BEEF-vdW gives ordered GeSe₀.₈Te₀.₂ (space group I4/mmm) (remark: doubtful: it includes the strain energy of another functional's geometry) a ΔHf of -0.1 eV atom⁻¹. DFT (r2SCAN) gives SrPdCd₄ (space group P6̄m2) a ρλ along the c-axis of 9.495 10⁻¹⁶ Ω m². hybrid DFT (HSE06) predicts that La₂Se₂Po (space group C2/m) has a calculated band gap Eg of 2.2 eV. hybrid DFT (HSE06) predicts that La₂GaGe (space group Fm3̄m) has a density of states within about 0.2 eV of the Fermi energy of 0.561 states/eV per atom and an average Fermi velocity of 5.322 10⁵ m/s. HLE16 gives In₃GaSe₂S₂ (space group Cm) (at 3 gigapascals) a calculated band gap Eg of 1.2 eV. DFT (r2SCAN) gives CsRbCdBe₂O₄ (space group Cm) a crystal density of 5.344 g/cm³, an avg. NN distance rNN of 1.963 Å, a cell length a of 12.86 Å, a lattice constant b of 3.227 Å, a length of lattice vector c of 6.545 Å and an interaxial angle β in the conventional cell of 109.2 degrees. DFT (LDA) gives β-Si3N4 (space group P63/m) (-2.25% uniaxial strain along [11-20], other dimensions held) a calculated band gap Eg of 4.0 eV. When unstrained Si3N4 (amorphous) is measured, the band gap is 5.0 eV (stoichiometric). HISS predicts that V4ZnAlC2 (space group P-6m2) has a density of states within about 0.2 eV of the Fermi energy of 0.474 states/eV per atom. DFT (PBEsol) predicts that Pb5SnS4Se2 (space group P-3m1) (+1.2% biaxial strain in the (11-20) plane) (remark: without LO-TO splitting) has a highest optical phonon frequency at Γ of 223 cm^-1. DD-RSH-CAM+SOC predicts that Cs3RbAs4H4 (space group P1) (at 3 GPa) has a calculated Eg (direct) of 1.586 eV. revM06 predicts that Na₆B₂AsP₃ (space group R3) has a calculated band gap Eg of 3.8 eV. MACE-MPA-0 (machine-learned potential) gives hexagonal Ga₂S₃ (ε_biax = -1% in the (0001) plane) a strain energy per atom of 0.976 meV per atom and an avg. in-plane stress (+ = tension) of -0.702 GPa. hybrid DFT (HSE06) predicts that Cd₄SeS₂Te (space group Pm) has an average bond length from Se to its 4 closest atoms of 2.678 Å and an average bond length from S to its 4 closest atoms of 2.568 Å. DFT (PBEsol) gives Y₂AuGe (space group Amm2) (remark: without LO-TO splitting) a highest optical phonon frequency at Γ of 188 cm^-1. MACE-MPA-0 (machine-learned potential) gives InGaSe₃ (space group P6₃/mmc) a Hill-averaged shear modulus GH of 10.19 GPa, a Hill-averaged Young's modulus of 28.76 GPa, an elastic stiffness coefficient c11 of 70.54 GPa, an elastic stiffness coefficient c12 of 65.68 GPa, an elastic stiffness coefficient c13 of 30.79 GPa and an elastic stiffness coefficient c33 of 90.37 GPa. DFT (PBEsol) predicts that BaAg₂SiSe₄ (space group I4̄2m) (remark: without LO-TO splitting) has a highest optical phonon frequency at Γ of 403 cm^-1. DFT (r2SCAN) predicts that Ga2AlNP2 (space group Imm2) (-1% biaxial strain in the (001) plane) has a distance from nitrogen to the furthest atom in its first coordination sphere of 2.091 Å and an out-of-plane strain normal to (001) of 1.056 %. DFT (r2SCAN) gives ordered ZnS₀.₇₅Te₀.₂₅ (space group Cm) an average bond length from S to its 4 closest atoms of 2.372 Å. DFT (r2SCAN) gives Hf₂WAg (space group P4/mmm) a crystal density of 14.11 g/cm³, an avg. NN distance rNN of 2.878 Å, a cell length a of 3.349 Å, a length of lattice vector c of 6.806 Å and an average of the 8 shortest interatomic distances from the W site of 2.839 Å. vdW-DF2 predicts that K₄Ta₃NbO₁₂ (space group Im3̄m) has a ΔHf of -3.0 eV atom⁻¹. hybrid DFT (HSE06) predicts that Sn2Ge2S3Te (space group Pm) has a calculated band gap Eg of 0.6 eV. GAM predicts that YCoH₆ (space group R3̄m) has an incompressibility of 70 GPa. mBJ gives NaIn₂GaI₄ (space group P2/m) a me* of 0.33 m0. AM05 gives BaSrCu4O4 (space group I-4m2) a V/N of 15 Å³ per atom.